Computed values

Task: estimate the r²SCAN result for La3Y3MgS8 [R-3m].
Answer: ε1 at 633 nm 0.30 and absorptive part ε2 of the complex permittivity for 633 nm light 1.9

Q: What does r²SCAN give for Sc3PdAl3Si2 [P-62m]?
A: The rigidity modulus is 77.4 GPa, the Young's modulus E is 190 GPa, the Poisson ratio is 0.22, the density is 4.09 g cm⁻³, the B is 115 GPa and the universal anisotropy is 0.23.

Q: What does r²SCAN give for Ca2PdPt4Ga3 [P-4m2]?
A: The Fermi-level DOS projected onto Ca 3d orbitals (per eV per Ca atom) is 0.32, the Fermi-level DOS projected onto Pd 4d orbitals (per eV per Pd atom) is 0.48, the Fermi-level DOS projected onto Pt 5d orbitals (per eV per Pt atom) is 0.27, the Fermi-level DOS projected onto Ga 4s orbitals (per eV per Ga atom) is 0.12 and the Fermi-level DOS projected onto Ga 4p orbitals (per eV per Ga atom) is 0.45.

Task: estimate the r2SCAN+rVV10 result for Bi₂PaRb₂S₆ [C2/m, #12].
Answer: electron m* at 2° relative to the a axis 0.72 m_e, electron effective mass along the b axis 1.1 m_e and electron effective mass at 2° from c* 29 m_e

Task: estimate the r2SCAN+U result for F₄SnV [Cmmm, #65].
Answer: 5s-projected electron count per Sn site in the occupied bands 1.8, centre of gravity of the occupied Sn 5s states with respect to the top of the valence band -5.46 eV, 5p-projected electron count per Sn site in the occupied bands 0.7, centre of gravity of the occupied Sn 5p states with respect to the top of the valence band -7.00 eV, 3d-projected electron count per V site in the occupied bands 3.4 and centre of gravity of the occupied V 3d states with respect to the top of the valence band -0.86 eV

Task: estimate the r²SCAN result for Pd₂Pt₃Sr [P6/mmm, #191].
Answer: bulk modulus B 158 GPa

Task: estimate the r2SCAN+rVV10 result for KZr2Te4 [C2/m].
Answer: volume per atom 35 Å3/atom

Task: estimate the HSE result for CrF₆Y [Fm-3m, #225].
Answer: computed bandgap energy 5.8 eV

Q: What does r2SCAN+rVV10 give for C₂₈H₂₂Cl₄N₂Pt [P-1, #2]?
A: The E_coh with spin-orbit coupling is 5.08 eV atom⁻¹.

Q: What does r2SCAN+U give for As₂BaMnO₈ [C2/m, #12]?
A: The energy offset ΔE to the next same-spin valence band is 0.10 eV.

Q: What does r²SCAN give for InLi₄O₈Rh₃ [R-3m, #166]?
A: The zz component of the In electric-field-gradient tensor in its principal axis system is 4.17 ×10²¹ V/m², the ηQ(In) is 0.00, the size of the In NMR quadrupolar coupling CQ is 77.9 MHz, the frequency of the uppermost In NQR line is 13.0 MHz, the zz component of the Rh electric-field-gradient tensor in its principal axis system is 2.49 ×10²¹ V/m² and the ηQ(Rh) is 0.51.

Task: estimate the r²SCAN result for Ca₃CeN₆Pu₂ [C2/m, #12].
Answer: mean Ca Bader volume 12.5 Å3, mean Ce Bader volume 16.6 Å3, mean Pu Bader volume 16.9 Å3 and mean N Bader volume 16.0 Å3